DFT results

Ni4B3 in C2/c, +2% biaxial strain in the (001) plane by r²SCAN -> computed E_gap 0.0 eV
InSc2 in P63/mmc, #194, on the lattice of Y2In by PBEsol -> computed E_gap 0.0 eV
MoSeTe in R3m, #160, +1% biaxial strain in the (0001) plane by LDA -> computed E_gap 0.5 eV
BAlP2 in R3m, #160 by HSE06@PBE -> computed E_gap 1.2 eV
hexagonal WC in P-6m2, #187, +0.5% biaxial strain in the (0001) plane by r²SCAN -> computed E_gap 0.0 eV; vs expt.: unstrained WC (P-6m2): band gap 0 eV (a metal, no gap)
Ge3SiO8 in Immm by PBE0@PBE -> computed E_gap 4.9 eV
Al12Sb3PAs8 in Cm, +1% biaxial strain in the (001) plane by PBE0@PBE -> computed E_gap 2.6 eV
Zr3HfO8 in I-42m, #121, +2.25% biaxial strain in the (001) plane by GLLB-SC -> computed E_gap 6.7 eV
Cs2TeI6 in Fm-3m, #225 by HSE06 -> computed E_gap 1.8 eV; vs expt.: optical gap 1.59 eV (approximate, UV-visible diffuse reflectance)
NbHfSrBaO6 in Pmmm, #47 by vdW-DF2 -> computed E_gap 0.0 eV
Co6NbTa in P-6m2, #187, +2.4% biaxial strain in the (0001) plane by PBEsol -> computed E_gap 0.0 eV
GeO2 in I-4m2, +2% biaxial strain in the (100) plane by HSE06@PBE -> computed E_gap 5.2 eV; vs expt.: unstrained GeO2 (rutile, P42/mnm): band gap 4.68 eV